DFT results

Sc₂GaAl₃N₆ (scandium gallium aluminum nitride) (space group P4mm), indium dopant on an aluminum site (site 3 of 3), 1 in 12; OFR2 (remark: doubtful: it includes the strain energy of another functional's geometry); substitution energy 3.07 eV
FePtNi intermetallic, (100)-oriented film, about 8 Å thick (on the ordered crystal's own axes), with Mn for the outermost Fe; r2SCAN meta-GGA; total magnetic moment per atom 1.55 μB/atom
Ca₈BiSb₅ (calcium bismuth antimonide) (space group I4̄), indium dopant on an antimony site (site 1 of 2), 1 in 10; TASK; density of states within about 0.4 eV of the Fermi energy 0.163 states/eV per atom
beta-Al₂TiO₅ (space group Cmcm); rSCAN; calculated maximum bandgap in the neighbourhood of the Fermi energy 3.500 eV; calculated HOMO-LUMO energy gap ΔEHL 3.500 eV
AgHgSI (space group Pmma), selenium dopant on an iodine site (6-fold site), 1 in 8; HSE06 hybrid DFT; calculated maximum bandgap in the neighbourhood of the Fermi energy 1.244 eV; calculated HOMO-LUMO energy gap ΔEHL 0.681 eV; total spin magnetic moment of the cell 1 Bohr magnetons; largest local spin magnetic moment μ_spin 0.377 Bohr magnetons
Na2SnGeF4Br2 (space group Pm); HSE06 hybrid DFT; density 3.802 g/cm^3; average nearest-neighbor distance 2.303 Å; unit cell dimension a 6.702 Å; b lattice parameter 3.915 Å; c 8.059 Å; lattice parameter β (conventional cell) 102.3 deg
MgZrGa₂ intermetallic (space group P4/mmm), zinc dopant on a gallium site, 1 in 16; optB88-vdW (remark: doubtful: it includes the strain energy of another functional's geometry); substitution energy 0.09 eV
SnGe11 (space group Cm), In substituting for Sn, 1 in 4; DFT (PBEsol); density of states within about 0.4 eV of the Fermi energy 0.106 states/eV per atom
MgCoAs (space group Pnma), (010) surface, 3.9 Å film; DFT (PBEsol); surface energy 1.18 J/m^2
Zr2B (space group R3m), (11-20) surface, 7.9 Å film; HSE06 hybrid DFT (remark: doubtful: it includes the strain energy of another functional's geometry); surface energy 2.23 J/m^2
AlSCl, neutral aluminum vacancy in a sheet, 36-atom cell; HSE06 hybrid DFT; calculated maximum bandgap in the neighbourhood of the Fermi energy 2.745 eV; calculated HOMO-LUMO energy gap ΔEHL 2.100 eV; largest local spin magnetic moment μ_spin 0.702 Bohr magnetons
PtPd₂Te₆ (platinum palladium telluride) (space group R3̄), (101̄0) face, 8.1 Å film; r2SCAN meta-GGA; work function Φ 4.86 eV
V2RhGa (space group I4/mmm), (100) surface, 6.2 Å film; r2SCAN meta-GGA; surface energy 2.39 J/m^2
B1 HfN, gold dopant on a hafnium site, 1 in 27; r2SCAN meta-GGA; density of states within about 0.4 eV of the Fermi energy 0.259 states/eV per atom
Cs₂WO₂F₄ (space group C2/m), (010) face, 9.2 Å film; HSE06 hybrid DFT; average nearest-neighbor distance 2.119 Å; vertical distance between the film's topmost and bottommost nuclei 9.114 Å; minimum interatomic distance 1.797 Å
NbRuGe (niobium ruthenium germanide) (space group P6̄m2), (112̄0) face, 6.4 Å film; HSE06 hybrid DFT; density of states within about 0.2 eV of the Fermi energy 0.688 states/eV per atom
SrMoF6 (space group C2); vdW-DF-cx; largest local spin magnetic moment μ_spin 1.627 Bohr magnetons
Zr₂I₂BrCl (space group P1); r²SCAN+D3(BJ); directionally averaged hole effective mass (harmonic mean) 1.068 m_e; Voigt–Reuss–Hill shear modulus 15.57 GPa; E_VRH 38.58 GPa; energy relative to the composition-weighted average of ZrICl and ZrIBr in their Cm forms 1.849 meV per atom; Poisson's ratio (Voigt–Reuss–Hill average) 0.239
Si₃Ge₂C (space group Cmc2₁); AM05 (remark: doubtful: it includes the strain energy of another functional's geometry); energy relative to the composition-weighted average of SiC and SiGe in their P63mc forms 146.2 meV per atom
Zr₂TiNb₂N₅ (zirconium titanium niobium nitride) (space group I4mm), (110) face, 6.6 Å film; HSE06 hybrid DFT (remark: doubtful: the cell's symmetry or starting geometry may have kept it from a lower structure); density of states within about 0.2 eV of the Fermi energy 0.235 states/eV per atom
Y₂C electride, (112̄0) face, 7.1 Å film; DFT (PBEsol); surface energy 1.36 J/m^2
Zn₃Sb₂ (zinc antimonide) (space group P1̄), (100) face, 8.4 Å film; HSE06 hybrid DFT; electron affinity (EA) 3.67 eV
Cu₄Ge₂SeS₅ (space group P1); HSE06 hybrid DFT; volume 19.1 Å3/atom
BaVNiP2 (space group I-4m2); DFT (PBEsol); total magnetic moment per atom 0.19 μB/atom
PdF₄ (palladium fluoride) (space group Fdd2), (100) face, 11.5 Å film; r2SCAN meta-GGA (remark: doubtful: it includes the strain energy of another functional's geometry); surface energy 1.08 J/m^2
Ta₂Ru₃Co₃ intermetallic (space group P4mm), neutral cobalt vacancy (next to 6 Co, 2 Ru and 4 Ta), 32-atom cell; r2SCAN meta-GGA; density of states within about 0.4 eV of the Fermi energy 1.054 states/eV per atom
K₂AgSb (potassium silver antimonide) (space group Cmcm), selenium dopant on an antimony site, 8.33% Se; PBEsol+D3(BJ); calculated maximum bandgap in the neighbourhood of the Fermi energy 1.085 eV; calculated HOMO-LUMO energy gap ΔEHL 0.000 eV
CuGa₅O₈ (copper gallium oxide) (space group F4̄3m), neutral oxygen vacancy (next to 1 Cu and 3 Ga), 28-atom cell; r2SCAN meta-GGA; density of states within about 0.4 eV of the Fermi energy 0.201 states/eV per atom; total spin magnetic moment of the cell 0.000 Bohr magnetons; largest local spin magnetic moment μ_spin 0.000 Bohr magnetons
La₄Sn₃ intermetallic (space group I4̄3d); PBEsol+D3(BJ); density of states within about 0.4 eV of the Fermi energy 0.701 states/eV per atom
tetragonal zircon BiVO4 (space group I41/amd), Ru substituting for Bi, 1 in 6; AM05; total spin magnetic moment of the cell 5 Bohr magnetons; largest local spin magnetic moment μ_spin 3.286 Bohr magnetons
La₂IrGe (lanthanum iridium germanide), (100)-oriented film, about 11 Å thick (on the ordered crystal's own axes), with Sc for the outermost La; HSE06 hybrid DFT; work function Φ 3.33 eV
BaCu4O4 (space group P4/nbm), La substituting for Ba, 1 in 4; DFT (PBEsol); density of states within about 0.4 eV of the Fermi energy 0.720 states/eV per atom; total spin magnetic moment of the cell 0.000 Bohr magnetons; largest local spin magnetic moment μ_spin 0.000 Bohr magnetons